Q: What does DFT (r2SCAN) give for C$_5$N$_4$ in I$\bar{4}$, #82 (temperature: 1200)?
A: The lattice thermal conductivity along c at 1200 K by the Boltzmann equation in r2SCAN is 56.03 W/(m K).